Simulation summary

formula & case & functional & remark & sample-to-sample standard deviation of the lowest-energy-site formation energy, charge state +1 [eV] & s.d. across samples of the lowest-energy-site defect formation energy (charge state -1, hydride-only data for charge state -1) [eV] \\
\hline
H_i in low-density a-InGaZnO$_4$ (ρ = 4.75 g/cm³) & Fermi level at the conduction band minimum, against ½H2 & HSE06 (relaxed in HSE06) & a learned potential made the glass; not checked against measurements & 0.19 & 0.15 \\